Formula  Symmetry  Case  Method  Largest ratio of power factor to scattering time at 300 K [×10¹⁰ W/(m K² s)]  Largest ratio of power factor to scattering time at 600 K [×10¹⁰ W/(m K² s)]  Largest ratio of power factor to scattering time at 900 K [×10¹⁰ W/(m K² s)]
InCl  Cmcm  electrons  HSE06 + spin-orbit coupling  9.6  27  48